Crystal	Space group	Case	Functional	Remark	Energy of substitution [eV]
rhombohedral Pb2ZrNbO6	R3m	Pb-site Ag (site 1 of 2), 1 out of 8	SevenNet-l3i5 (machine-learned potential)	-	0.0
cubic Ti2NbIn	Fm-3m	Ti-site Mn, 1 out of 16	PBEsol	-	0.7
rhombohedral Hf2Nb2TiC5	R3m	Ti-site Ta, 1 out of 4	PBEsol	-	0.1
NbW2MoS8	Imm2	Bi substituting for W, 1 in 4	r²SCAN+D3(BJ)	-	5.8
Sr3Ni4Sb4	I-42m	La substituting for Sr, 1 in 9	MS0	doubtful: it includes the strain energy of another functional's geometry	-0.4
ScInAlN3	P2/m	Pb substituting for Al, 1 in 4	r2SCAN	-	4.9
orthorhombic BaAu2GeTe4	I222	Ge-site Si, 1 out of 4	PBEsol	-	-0.1
hexagonal La2RuCo3	P6_3/mmc	Ru-site Ir, 1 out of 6	HSE06	-	-1.0
orthorhombic ordered Mg0.75Hg0.25S	Cmmm	S-site As (next to 2 Hg and 4 Mg), 1 out of 16	SevenNet-0+D3(BJ) (machine-learned potential)	-	1.9
chalcopyrite ZnSnP2	I-42d	Sn-site Ag, 1 out of 8	r2SCAN	doubtful	2.5
V2W3C2N3	P3m1	S substituting for N (next to 6 W), 1 in 12	BEEF-vdW	doubtful: it includes the strain energy of another functional's geometry	2.8
hexagonal CaPdNi3B	P6/mmm	B-site C, 1 out of 6	r2SCAN	-	0.8